Calculated properties

ZnCu₂CaBa₂O₆ (No. 123), (1 0 1) surface plane, slab thickness = 11.0 Å; HSE (remark: doubtful: it includes the strain energy of another functional's geometry); surface energy: 0.6 J/m²
Zn₆S₅Se (No. 157), (101̄0) surface plane, slab thickness = 5.7 Å; r2SCAN+SOC (remark: doubtful: it includes the strain energy of another functional's geometry); surface energy: 0.5 J/m²